Crystal  Space group  System  Method  Density of electronic states g(E) within roughly 0.2 eV on either side of the Fermi level [states/eV per atom]
Ta2Al3  -  (100) film, about 9 Å thick  SOGGA  0.408
Pt3Cu4  I4/mmm  (100) surface, 4.1 Å film  HSE06 hybrid DFT  0.473